Computed values

| Compound | System | Functional | Remark | Result |
|---|---|---|---|---|
| otherwise clean GaN(11-20) | reaction NH3(g) + Cl* → NH2* + HCl(g) (exchange with a surface group; the molecule's H atom bonds to the surface group's Cl atom, and the rest of the molecule stays on the surface) at a surface Ga atom, a neighbouring N bears H, 1.14 nm² cell | rev-vdW-DF2//r2SCAN+rVV10 | not checked against measurements; no saddle was found; the barrier may be largely the molecule's release from another site | transition-state energy above the adsorbed reactants 2.66 eV |
| unpassivated monoclinic ZrO2(-111) surface | reaction TiCl3* → TiCl2* + Cl* (further dissociation; following TiCl4 → TiCl3* + Cl*; the grafted Ti is bonded to two O of the surface), 1.33 nm² cell | RPBE//r2SCAN+rVV10 | not checked against measurements | reaction barrier 0.08 eV; reverse barrier 0.13 eV |
| a-SiO2 slab with a surface OH concentration of 4.1 per nm² | reaction O-H* + O-Mg(EtCp)* → (O)2Mg* + EtCpH (later ligand exchange; following O-H* + Mg(EtCp)2 → O-Mg(EtCp)* + EtCpH; the grafted Mg is bonded to one O and one OH of the surface), 1.45 nm² cell | RPBE//r2SCAN+rVV10 | r2SCAN+rVV10 missed its lab check on barriers; one patch of a glass that a learned potential made | E_a (largest rise from a local minimum to a saddle point) 0.67 eV; backward activation energy from the adsorbed product complex 0.35 eV; maximum rise in energy from any state to a later one on the full reaction and desorption profile 0.98 eV |
| amorphous Hf2Si2O5N2 | reaction Si-O + NH3 → Si-NH2 + H-O of one molecule with one Si-O bond, at one 1.6 Å bond picked as typical, with the attacked Si bonded to 2 O and 2 N, and the leaving O to 1 Si and 2 Hf at angles of 94° and 154° to the bond | r2SCAN on r2SCAN+rVV10 geometries | barely checked against measurements; a learned potential made the glass; other bonds change too; probably about 0.2 eV too low, to judge by coupled cluster on molecules; the search is unsure in glasses with a metal; the highest of 3 saddles; includes the molecule's move from another atom, where it may react more easily; a higher saddle may lie on the way | activation energy relative to the molecule's lowest-energy state next to the bond 2.26 eV |
| chlorinated monoclinic HfO2(-111), with 9.2 Cl per nm² | ligand transfer Cl* + Hdmae → dmae* + HCl (dmae = 2-dimethylaminoethoxide), which hands dmae to a top Hf atom (originally bonded to 4 O and 3 Cl), 1.31 nm² cell | RPBE//r2SCAN+rVV10 | r2SCAN+rVV10 missed its lab check on barriers; a lower path may exist; includes the strain of a crowded layer | ΔE‡ relative to the adsorbed state 0.82 eV; TS energy relative to separated reactants 1.37 eV; effective activation energy E_a,eff (largest uphill climb from any state to a later one, desorption included) 1.37 eV |
| amorphous-phase GeSe | reaction Ge-Se + NH3 → Ge-NH2 + H-Se of one molecule with one Ge-Se bond, at one 2.4 Å bond picked as typical, with the attacked Ge bonded to 2 Se and 2 Ge, and the leaving Se to 2 Ge at an angle of 96° to the bond | r2SCAN on r2SCAN+rVV10 geometries | barely checked against measurements; a learned potential made the glass; other bonds change too; probably about 0.2 eV too low, to judge by coupled cluster on molecules; the highest of 2 saddles; includes the molecule's move from another atom, where it may react more easily; the attacked bond doesn't fully break | activation energy relative to the molecule's lowest-energy state next to the bond 1.86 eV |
| clean Cu(111) | reaction AlMe* → Al* + Me* (further dissociation; following AlMe3 → AlMe2* + Me* and then AlMe2* → AlMe* + Me*; the grafted Al is bonded to three Cu of the surface), 0.88 nm² cell | r2SCAN+rVV10 | not checked against measurements | reaction barrier 1.61 eV; reverse barrier 0.22 eV |
| bare wurtzite ZnO(10-10) | reaction Sn(NMe2)4 → Sn(NMe2)3* + NMe2* (dissociative adsorption), 1.34 nm² cell | RPBE//r2SCAN+rVV10 | r2SCAN+rVV10 missed its lab check on barriers; a lower path may exist; crowded by its periodic images; the saddle may be that of another motion | transition-state energy relative to the adsorbed state 1.38 eV; transition state energy with respect to the isolated reactants 0.80 eV |